First-principles data

Formula & Symmetry & Method & Rigidity modulus [GPa] & Young's modulus [GPa] \\
\hline
ErPtSi & #62 & DFT (r2SCAN) & 71 & 183 \\
Hf3Si2 & #127 & DFT (r2SCAN) & 105 & 255 \\
Nb2CS MAX phase & - & r2SCAN+rVV10 & 103 & 266 \\
Sc2BiTe & #166 & DFT (r2SCAN) & 37 & 94 \\